At the r2SCAN level, rhombohedral FeIr₂Pd (112̄0) (R3̄m) (film thickness 4.0 Å) shows a net moment of 0.82 μB/atom.
At the HSE06 level, monoclinic AmI₂ (P2₁/c) shows a net moment of 2.33 μB/atom.
At the GAM level, D019 Fe₃Ga (101̄0) (film thickness 13.2 Å) shows a net moment of 1.87 μB/atom.
At the HISS level, cubic MnFeNiGa (1 1 0) (F4̄3m) (film thickness 6.0 Å) shows a net moment of 1.76 μB/atom.
At the r2SCAN level, inverse Heusler Mn₂CoSb (1 1 0) (film thickness 4.2 Å) shows a net moment of 2.38 μB/atom.
According to BEEF-vdW, the (0001) surface of Ni (R-3m) (12.0 Å film) has a net moment of 0.65 μB/atom.
According to PBEsol, a (010) film of Cs4RuO4 (about 13 Å thick (on the ordered crystal's own axes), with S for the outermost O) (remark: doubtful: the cells may differ in a second way, such as a distortion that only some of them made, so their differences needn't come from the stated change) has a net moment of 0.14 μB/atom.
At the PBEsol level, monoclinic Pt₃Ni₇ (C2/m) shows a net moment of 0.56 μB/atom.